DFT results

At the PBEsol level, ZnCdSn₂P₃As (P1) ((001) in-plane biaxial strain of +2%, no out-of-plane cell relaxation) shows a strain energy per atom of 8.378 meV atom⁻¹ and an average in-plane stress (tensile positive) of 2.644 GPa.
At the PBEsol level, PbSnTe2 (R3m) (+2.4% uniaxial strain along [1-100]) shows a strain energy per atom of 2.248 meV atom⁻¹ and an applied uniaxial stress (σ > 0 for tension) of 0.918 GPa.